Simulation summary

formula & system & method & remark & formation energy (charge +1) [eV] \\
\hline
an O vacancy holding one H in amorphous In-Zn oxide (In:Zn = 1:1) & mean over sites, Fermi level at the conduction band minimum, against ½O2 and ½H2 & HSE06 (relaxed in HSE06) & a learned potential made the glass; not checked against measurements & 2.60 \\